Calculated properties

Crystal & Symmetry & System & Theory & Remark & Result & measured \\
\hline
Ti3MoAl2 & P-3m1 & (10-10) surface, 11.6 Å film & GGA-PBEsol & - & surface energy γ 2.44 J m-2 & - \\
CdInPS & R3m & (11-20) surface, 6.2 Å film & GGA-PBEsol & - & surface energy γ 0.60 J m-2 & - \\
ordered HfS0.25Se1.75 & #156 & neutral Se monovacancy (site 2 of 7), 36-atom supercell, referenced to the pure elements & vdW-DF2 & - & E_f 3.50 eV & - \\
cesium lutetium telluride CsLuTe2 & #194 & (11-20) face, 11.0 Å thick film & HSE06 & - & computed E_g (direct) 2.218 eV & - \\
SrHOBr & #186 & - & SevenNet-0 (machine-learned potential) & without LO-TO splitting & top zone-centre optical mode 3642 1/cm & - \\
RuPtNiAl3 intermetallic & #99 & - & PET-OMat-S (machine-learned potential) & - & atomic volume 13.4 Å³/atom & - \\
TiIrO4 & I41md & - & HSE06 & - & near-Fermi-level density of states (DOS, window half-width ≈ 0.4 eV) 0.288 states/eV per atom & - \\
Y4Ag3Zn intermetallic & #123 & (110) face, 5.0 Å thick film & r²SCAN & - & mean nearest-neighbour (NN) spacing 2.930 Å; film thickness t from the outermost nuclear positions 2.589 Å; minimum interatomic distance 2.915 Å & - \\
Ba2AuInO4 & P4/mmm & Co substituting for Au, 1 in 4 & r²SCAN & - & unit-cell parameter a 4.164 Å; unit cell dimension c 8.425 Å; average distance from the dopant site to its 2 nearest neighbors 1.764 Å; volumetric strain based on volume per atom -1.028 % & - \\
magnesium molybdenum oxide Mg2Mo3O8 & #186 & Cu on the Mg site (6-fold site), 1 out of 4 & r²SCAN & doubtful: a label or description may not fit the structure that was computed & computed largest spacing between adjacent energy levels near the Fermi level 0.681 eV; computed HOMO-LUMO energy gap ΔE_HL 0.000 eV & - \\
CuGaTe2 (copper gallium ditelluride) & #156 & (11-20) face, 8.5 Å thick film & LDA & - & computed E_g (direct) 0.484 eV & CuGaTe2 (I-42d): band gap = 1.24 eV (300 K, p-type) \\
WPt9In2 & P4/mmm & Zn substituting for Pt (site 1 of 4), 2.78% Zn & r²SCAN & - & near-Fermi-level density of states (DOS, window half-width ≈ 0.4 eV) 0.458 states/eV per atom & - \\